Calculated properties

rev-vdW-DF2 run on Hf2TiNbSi8 (Pm, No. 6), Sc substitutional on Hf (site 1 of 2), 1 of 4 replaced finished: mean density of states in a window of roughly ±0.4 eV centred on EF = 0.327 states/eV per atom